Calculated properties

Q: What does HISS give for V_O + F near the interface of a-Al2O3 on a-SiO2 (1.7 Å into the a-SiO2 from interface 1) (remark: one site in one model; a metastable level in HSE06; includes a wider rearrangement of the stack; the same calculation in HSE06 missed its lab check)?
A: The thermodynamic charge-state transition energy (0/-1) measured from the valence band top of amorphous Al2O3 is 4.02 eV.